crystal & space group & functional & remark & largest atomic magnetic moment [μB] & magnetisation μ0M [T] & lowest energy among non-FM spin configurations, referenced to FM [meV per magnetic atom] \\
\hline
Sr6LaCr(BO3)6 & R-3 & HSE06 & the magnetic order is undecided & 2.47 & 0.09 & 0.0 \\